First-principles data

SrPdAgGe2(101) surface (space group I-4m2), Sr termination above Pd and, on the other side, Ag termination above Ge | r2SCAN meta-GGA | mean surface energy 0.95 J/m² | mean tensile surface stress averaged over directions 0.8 N/m
walstromite (BaCa2Si3O9), K-for-Ba substitution | r²SCAN with HSE06 band edges (remark: further charges may be stable) | unpaired electrons (charge 0) 1 | unpaired electrons (charge -1) 0.00